Relaxed structures from a DFT study of interstitial Cu near the interface of amorphous Al2O3 on amorphous InGa3Zn2O8

They can include metastable forms and reference structures, such as a clean host or a free molecule. Learned potentials proposed many of the starting structures, and made any amorphous part.

A periodic cell (Al104CuGa60In20O316Zn40, charge +2, net moment 1 μB), relaxed in HSE06:
541
Lattice="11 11 0 -11 11 0 0 0 25.3497" pbc="T T T"
O 7.843 9.347 0.145
Ga -2.656 3.889 0.206
O -3.189 9.354 0.241
Ga -2.607 14.951 0.17
O 0.324 20.954 0.236
O 0.257 9.922 0.309
In 2.538 3.886 0.37
In 2.499 14.875 0.425
Zn -3.728 11.234 0.59
Zn 7.335 11.265 0.561
O -5.437 7.183 0.676
Zn -7.376 11.686 0.662
Zn 3.601 11.671 0.662
Ga -1.387 20.206 0.772
Ga -5.409 16.128 0.947
O -1.984 16.614 0.867
O 3.759 5.502 0.994
O 6.303 7.026 0.984
Ga 3.178 7.261 1.022
Ga -1.471 9.097 0.971
Ga 5.518 16.242 0.965
Ga 3.459 18.332 0.977
O -2.141 5.476 1.134
O 3.658 16.457 1.127
In -0.134 6.16 1.226
O 1.39 7.708 1.221
O -5.234 14.142 1.185
O 5.789 14.224 1.195
In 0.036 17.214 1.163
O 1.526 18.754 1.17
O -1.964 2.863 1.586
O 0.365 1.006 1.738
Zn -0.025 2.903 1.67
O 3.278 10.099 1.748
O -8.024 13.317 1.658
O 2.981 13.278 1.674
O -7.722 10.15 1.756
O 0.25 12.029 1.758
Zn -0.248 13.901 1.759
O -2.174 14.168 1.777
Cu -2.878 17.975 1.779
Zn -9.569 9.721 1.889
Zn 1.421 9.751 1.905
O 8.968 10.577 2.069
O -2.031 10.473 2.214
O -4.735 11.352 2.243
O 6.223 11.394 2.154
O -1.172 18.843 2.163
O -1.177 7.763 2.345
O 0.711 15.498 2.302
O 0.745 4.524 2.366
O 3.998 7.72 2.646
Ga -4.919 13.104 2.642
Ga 6.025 13.142 2.611
O -5.059 5.542 2.81
Zn -2.785 6.388 2.774
O -7.113 7.819 2.774
O -5.005 16.331 2.82
Ga 5.686 7.173 3.097
O -3.81 7.98 3.134
Ga 10.25 11.428 3.107
O 7.344 8.022 3.204
Ga -0.72 11.325 3.179
Zn -2.273 3.667 3.264
Zn -2.8 15.165 3.305
Ga -5.449 7.305 3.415
Ga 3.91 9.964 3.441
In 7.317 10.121 3.397
Ga -8.178 13.007 3.436
Ga -7.189 9.873 3.477
In -3.743 9.981 3.501
Ga 2.814 13.031 3.457
O 0.405 9.801 3.618
O 0.289 20.824 3.566
O 0.954 6.747 3.931
O -6.356 13.487 3.864
O 7.285 13.463 3.908
O 4.639 13.565 3.86
Zn 4.711 15.611 3.925
O 0.799 17.762 3.91
Ga -0.442 19.092 3.864
Ga -0.329 8.063 3.966
O -3.724 13.527 3.973
Zn -6.231 15.514 4.012
Ga 1.189 15.822 4.042
Ga 1.28 4.852 4.111
O -8.211 11.35 4.138
O 2.877 11.368 4.14
Zn 2.793 7.184 4.221
O -0.988 1.897 4.271
O -2.313 5.231 4.302
O 5.494 9.818 4.321
Zn 2.682 18.152 4.274
O -5.633 9.688 4.41
O -0.976 12.706 4.364
O 1.849 3.034 4.562
O 1.724 13.956 4.554
O 3.002 16.238 4.592
O 3.162 5.326 4.718
O -2.635 16.377 4.72
O 3.132 8.899 4.942
O 8.648 10.748 4.894
O -8.121 8.91 5.031
O -2.452 10.628 5.007
Zn -3.221 18.175 4.983
O 5.589 7.236 5.081
Zn -9.488 10.321 5.096
Zn 1.678 10.262 5.126
O -5.928 7.172 5.228
Ga -2.717 12.502 5.181
Ga 8.286 12.571 5.206
O -1.447 19.002 5.415
O -0.986 8.003 5.647
Ga -5.619 13.373 5.604
Ga 5.451 13.461 5.569
O 5.881 15.269 5.625
O -5.227 15.17 5.748
O 0.401 15.657 5.749
Zn -0.318 2.924 5.9
O 0.543 4.689 5.856
Ga 4.823 8.869 5.892
Zn -0.334 13.835 5.85
Ga -6.49 8.794 6.01
O -4.41 12.1 6.075
O 6.639 12.179 6.114
In -3.212 4.987 6.189
Zn 4.758 5.964 6.35
O -2.258 2.866 6.525
In 2.353 14.863 6.474
Zn 4.759 16.802 6.509
In 2.437 3.831 6.563
Zn -0.253 6.336 6.617
O -2.256 13.736 6.564
In -3.332 15.684 6.608
Zn -0.354 17.226 6.612
O 0.416 21.246 6.643
In -1.919 9.524 6.74
In 9.127 9.694 6.692
O 0.67 10.257 6.707
O 3.999 13.468 6.71
O -7.04 13.346 6.786
O 4.566 10.467 6.898
O -6.514 10.384 7.014
O 7.064 9.18 7.075
O -3.935 9.134 7.282
Ga -4.741 10.768 7.334
O 1.225 18.07 7.342
O 0.956 2.407 7.445
Ga 6.312 10.842 7.421
O -1.836 5.712 7.463
O 1.347 7.047 7.484
O 0.913 13.49 7.463
O 4.281 8.039 7.642
O -1.866 16.738 7.586
O -4.758 17.056 7.636
O 3.636 5.098 7.723
O -4.729 5.938 7.732
Zn 1.471 11.635 7.745
O 3.424 16.114 7.68
O -6.856 8.013 7.85
Ga 0.886 8.739 7.815
Zn -9.54 11.509 7.802
Ga 0.779 19.727 7.769
O -2.088 11.189 8.133
O 8.786 11.244 8.152
Ga 4.403 12.961 8.415
O -0.967 19.761 8.402
O -0.858 8.804 8.478
Ga 3.871 9.786 8.528
Ga -6.556 12.878 8.492
In -2.954 13.093 8.546
In 8.052 13.246 8.525
Zn 2.867 6.702 8.73
Ga -7.174 9.763 8.725
O -4.883 12.089 8.695
O 6.106 12.247 8.684
Zn 2.755 17.669 8.661
In -4.858 7.799 8.828
In 6.168 7.833 8.762
O -9.048 9.609 8.8
O 3.144 11.723 8.818
O -3.911 14.955 8.75
O 2.113 9.435 8.948
O -7.842 11.704 8.947
Ga -5.651 15.84 8.863
Ga 5.572 15.818 9.118
Ga 0.399 2.726 9.22
O -3.796 3.991 9.257
Zn -2.158 5.141 9.261
Ga 0.36 13.73 9.251
Zn -2.168 16.061 9.34
O -1.307 3.218 9.54
O 5.527 9.778 9.466
O -1.376 14.188 9.577
O 4.462 14.339 9.622
O 0.235 0.864 9.704
O -5.561 9.646 9.687
O 0.29 11.86 9.712
O -6.489 14.291 9.66
O 1.629 3.945 9.842
Ga -1.368 10.921 9.839
O 4.823 6.309 9.936
Ga -1.487 7.906 9.944
Ga 9.556 10.985 9.867
O 1.572 14.964 9.874
Ga -1.553 18.907 9.905
O -6.104 6.278 10.034
O -3.206 7.309 9.985
O -3.274 18.351 9.993
Zn 2.001 11.031 10.343
O -0.897 6.238 10.376
Zn -9.101 11.078 10.399
Zn 6.266 11.307 10.542
O -1.003 17.252 10.461
Zn -4.711 11.179 10.586
O -2.779 11.992 10.58
O 8.198 12.069 10.598
O 2.009 17.932 10.564
O 2.128 6.906 10.662
Ga 3.095 3.339 10.841
Ga 3.07 14.375 10.835
O -1.176 9.463 11.013
O -1.222 20.475 10.969
In 0.756 5.396 11.225
In 0.694 16.401 11.224
O -8.044 9.772 11.277
O 3.036 9.798 11.36
O -8.553 12.748 11.524
O 2.457 12.755 11.489
In -1.823 2.648 11.703
In -1.835 13.566 11.734
Zn -3.134 6.333 11.772
Ga 4.429 6.364 11.754
Zn -3.156 17.32 11.763
Ga 4.488 17.36 11.828
Ga 2.221 8.293 11.915
Ga 2.181 19.254 11.869
O 3.578 4.657 12.044
O 0.008 3.57 12.087
O -5.673 11.989 12.076
O 5.335 12.041 12.071
O -0.027 14.545 12.087
O -2.838 15.43 12.113
O 3.579 15.669 12.055
O -2.784 4.481 12.173
O 6.069 6.915 12.402
O -4.889 6.926 12.46
Zn -7.314 11.101 12.516
Zn 3.711 11.149 12.559
O -0.69 1.078 12.809
Ga 1.091 1.535 12.82
O -0.682 12.039 12.822
Ga 1.095 12.533 12.785
Ga -1.144 20.097 12.838
Ga -1.108 9.109 12.879
O 3.509 7.462 12.988
O -2.468 7.858 12.988
O 0.66 8.34 13.015
O 3.487 18.47 12.966
O -2.506 18.852 12.965
O 0.625 19.315 12.974
O 0.695 5.663 13.321
O 0.681 16.642 13.309
Ga -4.802 12.832 13.423
Ga 6.219 12.87 13.416
Ga 6.735 8.249 13.535
O -9.009 11.039 13.506
O 1.999 11.063 13.51
Ga -4.217 8.257 13.585
O -2.954 13.087 13.62
O 8.059 13.12 13.629
O -4.993 14.644 13.691
O 6.017 14.675 13.693
Zn 4.138 4.137 13.783
O -4.402 10.049 13.81
O 6.568 10.041 13.783
Al -3.172 15.087 13.824
Zn 4.138 15.125 13.786
Al -3.152 4.105 13.856
Al 0.176 4.082 13.865
Al 0.166 15.059 13.861
O 1.394 13.788 14.033
O 1.389 2.799 14.052
Al 0.747 7.079 14.303
Al 0.728 18.069 14.276
O 9.727 10.032 14.418
O -1.254 10.026 14.467
O -1.442 4.044 14.611
Ga -1.529 11.934 14.595
Ga 9.467 11.957 14.576
O -1.462 15.023 14.589
O -3.477 5.615 14.821
Al -7.236 7.514 14.829
Al 3.777 7.505 14.818
O -3.484 16.608 14.791
O 4.233 5.712 15.023
O 4.23 16.719 15.011
O -5.198 7.627 15.117
O 5.797 7.62 15.096
O -7.58 9.315 15.093
O 3.424 9.309 15.088
Al 2.056 10.477 15.141
O -5.457 12.359 15.138
O 5.549 12.371 15.121
Al -8.948 10.481 15.154
O 2.136 6.832 15.298
O -0.627 7.293 15.35
Al -4.491 10.849 15.348
Al 6.509 10.851 15.317
O 2.118 17.824 15.271
O -0.648 18.292 15.316
O 3.338 3.444 15.525
O 3.337 14.441 15.517
Al -5.1 5.809 15.642
Al -5.096 16.797 15.631
Al -2.188 6.504 15.741
Al -2.205 17.501 15.728
Al 1.529 2.533 15.826
Al 1.528 13.515 15.81
O -0.423 1.923 15.883
O 0.872 4.315 15.875
Al 2.575 5.149 15.871
O -2.898 11.386 15.927
O 8.1 11.386 15.91
O -0.415 12.916 15.87
O 0.86 15.3 15.853
Al 2.564 16.144 15.85
Al -1.015 20.007 15.917
Al -0.994 9 15.974
O 0.746 9.652 16.039
O -8.661 11.97 16.044
O 2.349 11.956 16.048
O 0.711 20.667 16.033
O -2.684 8.224 16.103
O -2.691 19.226 16.092
Al -6.159 13.707 16.176
Al 4.847 13.715 16.17
Al -1.125 3.584 16.388
Al -1.13 14.571 16.375
O -5.211 9.808 16.546
O 5.794 9.816 16.525
O -5.126 15.136 16.488
O 5.869 15.146 16.495
Al 6.637 8.223 16.735
Al -6.879 9.362 16.744
Al 4.129 9.364 16.725
Al -4.35 8.224 16.758
O -1.93 5.204 16.949
O -1.94 16.194 16.934
O -2.827 2.896 16.961
O -6.899 7.647 17
O 4.139 7.659 17.032
O -2.818 13.887 16.97
O -4.245 6.387 17.195
O -4.241 17.384 17.178
Al -3.604 4.449 17.366
Al -3.607 15.433 17.362
Al -2.93 12.226 17.486
Al 8.068 12.233 17.469
O 2.679 5.321 17.617
O -8.045 10.208 17.63
O 2.653 16.31 17.595
O 2.995 10.205 17.654
O -6.596 12.957 17.67
O 4.414 12.958 17.661
O 1.651 2.594 17.768
Al 1.243 9.63 17.763
O 1.652 13.578 17.758
Al 1.204 20.64 17.767
Al -8.222 12.039 17.907
Al 2.792 12.036 17.904
O -0.702 9.13 18.09
Al 2.937 17.982 18.134
O -0.713 20.14 18.124
O -0.57 3.497 18.197
Al 2.972 6.989 18.164
O -0.558 14.49 18.184
O 1.489 18.975 18.231
O 1.513 7.974 18.258
O -4.357 11.646 18.344
O 6.643 11.639 18.338
Al 1.283 15.348 18.332
Al 1.315 4.354 18.357
Al 0.028 1.829 18.518
O -4.046 8.549 18.485
O 6.936 8.553 18.462
O -1.512 11.835 18.469
O 9.46 11.839 18.485
Al 0.047 12.816 18.519
O 0.245 5.744 18.628
O -10.001 11.244 18.565
O 1.02 11.215 18.579
O 0.227 16.753 18.592
Al -3.635 6.849 18.943
Al -1.427 16.082 18.933
Al -3.649 17.855 18.926
Al -1.422 5.08 18.954
Al -0.134 7.455 18.966
Al -0.152 18.461 18.951
O -3.384 4.806 19.091
O -1.887 6.884 19.089
O -3.403 15.797 19.087
O -1.906 17.88 19.073
Al -5.769 12.568 19.216
Al 5.243 12.585 19.207
Al -1.415 10.27 19.328
Al 9.55 10.272 19.345
Al -4.513 10.079 19.399
Al 6.486 10.09 19.36
O -6.184 9.382 19.616
O 4.857 9.371 19.711
O -7.505 11.944 19.666
O 3.507 11.961 19.664
O 3.587 6.814 19.794
O 3.575 17.807 19.752
O 2.039 4.261 20.078
O -4.925 6.466 20.107
O 6.095 6.484 20.134
O 6.069 13.936 20.121
O 1.982 15.262 20.059
O 0.588 1.936 20.23
O -2.909 10.123 20.209
O 8.05 10.068 20.23
O 0.595 12.899 20.231
O -4.984 13.949 20.162
Al -9.909 11.188 20.452
Al 1.116 11.153 20.468
Al -4.728 15.73 20.524
Al 6.249 15.722 20.517
Al -5.988 7.861 20.605
O -8.815 9.763 20.569
O 2.253 9.752 20.634
O -5.172 11.485 20.624
O 5.811 11.495 20.636
O -1.116 4.721 20.687
O 0.286 7.525 20.69
Al 5.022 7.858 20.683
Al -7.138 10.469 20.655
Al 3.916 10.528 20.684
O -1.11 15.705 20.652
O 0.28 18.509 20.673
O -0.43 10.324 20.757
Al 3.054 16.507 20.797
O -0.461 21.377 20.762
Al 3.051 5.53 20.852
Al 1.42 3.056 21.237
Al 1.421 14.032 21.226
O 4.466 15.602 21.377
O 4.5 4.714 21.521
Al 0.132 5.852 21.534
Al -4.318 12.83 21.473
Al 6.664 12.858 21.474
Al 0.175 16.814 21.493
Al 1.824 19.168 21.503
Al 1.825 8.159 21.551
O -4.655 8.668 21.558
O 6.32 8.609 21.746
O -7.31 8.236 21.848
O 1.882 6.264 21.937
O 3.698 8.113 21.95
Al -3.273 9.61 21.865
Al 7.711 9.587 21.904
O 1.915 17.267 21.897
O -3.718 4.883 22.026
O -2.65 13.363 21.956
O 8.342 13.358 21.966
O -3.71 15.894 22.037
Al -2.039 4.218 22.138
Al -2.01 15.221 22.121
O 2.789 13.442 22.238
O -8.197 13.465 22.231
O -9.889 11.445 22.254
O 1.109 11.415 22.265
O 0.531 4 22.394
O 0.524 14.966 22.377
O -6.986 10.948 22.463
O 4.012 10.928 22.512
Al -0.274 10.202 22.578
Al -0.26 21.217 22.567
O -1.805 9.076 22.706
Al -6.752 14.377 22.654
Al 4.215 14.401 22.653
O -1.771 20.086 22.685
O -1.109 6.049 22.791
O -3.774 11.122 22.845
O 5.706 13.467 22.84
O -1.059 17.005 22.755
O 7.214 11.106 22.881
O -5.273 13.43 22.851
Al -8.413 11.843 23.014
Al 2.568 11.834 23.048
O 0.941 19.873 23.003
O 0.9 8.849 23.052
Al -4.356 5.769 23.427
O -5.914 6.415 23.376
Al -6.713 7.926 23.448
Al -1.687 7.494 23.535
Al -5.511 10.801 23.461
Al 5.485 10.826 23.526
Al -2.439 12.402 23.464
Al 8.546 12.397 23.464
Al -4.291 16.778 23.453
Al -1.572 18.486 23.467
Al 4.26 8.009 23.572
O -1.665 3.768 23.931
O 5.28 6.645 23.873
O -0.951 11.498 23.862
O 10.05 11.514 23.869
O -1.661 14.736 23.905
O -3.226 18.104 23.928
O -3.355 7.117 24.014
Al 0.103 14.985 24.049
Al 0.095 4.008 24.057
O -5.537 9.151 24.105
O 5.411 9.21 24.281
O -6.866 14.463 24.412
O 4.087 14.477 24.414
O -8.022 8.037 24.623
O 2.898 8.044 24.696
O -8.804 11.606 24.677
O 2.135 11.602 24.707
Al -5.191 13.581 24.75
Al 1.173 19.434 24.743
O -4.332 4.582 24.804
Al 1.046 8.429 24.796
Al 5.763 13.648 24.752
O -4.295 15.537 24.789
Al 6.663 8.095 24.911
O -5.728 11.812 24.916
O 5.222 11.884 24.921
O -3.369 12.926 24.893
O 7.585 12.958 24.856
O -0.592 18.774 24.912
O 0.972 5.184 25.031
O -0.711 7.738 25.002
Al -4.376 8.177 25.033
O 1.016 16.168 24.961
O 0.605 2.64 25.066
O 0.5 13.637 25.132
Al 0.479 0.802 25.204
Al 0.415 11.796 25.242
